At the rev-vdW-DF2 level, the reaction CH3CH(CH3)OH* → CH3CH(CH2)OH* + H* on Rh(111) precovered with 1.9 (Cp) per nm² (1.57 nm² cell) (remark: this method missed its lab check on clean surfaces' barriers; any barrier to entering the layer is left out) shows an energy of the transition state relative to the gas-phase reactant of 0.02 eV.

At the optB88-vdW//rev-vdW-DF2 level, the decomposition of surface-bound CH3CH2OH to surface-bound CH2CH2OH and H on Ru(0001) with 9.8 coadsorbed CO per nm² (1.02 nm² surface supercell) (remark: the same calculation in rev-vdW-DF2 missed its lab check on clean surfaces' barriers; any barrier to entering the layer is left out) shows an energy of the transition state relative to the gas-phase reactant of 0.07 eV.